Compound, Symmetry, System, Theory, Remark, Result
Sr2FeNbO6, #225, -, r2SCAN meta-GGA, not the ground state, highest spin moment of any atom 4.064 μB
Ti2PdAu, Fm-3m, on the lattice of Sc2PdAu, rSCAN, -, net magnetic moment μ 0.66 μ_B/atom
Ba2Zn2AsSbF2, #99, [100] axis strained uniaxially by -1.5%, HSE06 hybrid DFT, -, "calculated minimum direct band gap 0.545 eV; ΔE vs. the undeformed cell 1.433 meV atom⁻¹; uniaxial stress (+ tensile, − compressive) -1.346 GPa"
ZrMoRu, #107, -, DFT (PBEsol), -, "C13 149.1 GPa; C33 310.8 GPa; C44 81.83 GPa; free-carrier plasma energy averaged over all directions 4.665 eV; bare in-plane plasma frequency ωp,ab 5.023 eV; Drude plasma energy ħω_p along the c axis 3.851 eV"
SrAsH, #11, -, AFQMC, -, cohesive energy (E_coh) 3.151 eV atom⁻¹
K2BiIO6, Fm-3m, -, MACE-MPA-0 (machine-learned potential), -, cell volume per atom 15.4 Å³/atom
SrCaBiSbO6, #146, -, DFT (PBEsol), -, low-frequency dielectric constant 27.8
ScTiP2, R-3m, at 10 GPa, r2SCAN meta-GGA, without LO-TO splitting, highest optical phonon frequency at Γ 410 cm⁻¹